DD-PBE0 on HSE06 geometries predicts that Sb on La's site in hexagonal La2O3 (P-3m1) (charge -1, spin 1/2, about Cs symmetry, nucleus: La with 7 O at 2.33 to 2.79 Å, 3.93 Å from the atom with the most spin) (remark: this charge is never the stable one; the isotropic part lacks core polarization) has a ¹³⁹La isotropic hyperfine coupling constant of 7.46 MHz and an anisotropic ¹³⁹La hyperfine coupling constant b (A∥ = a + 2b) of 1.77 MHz.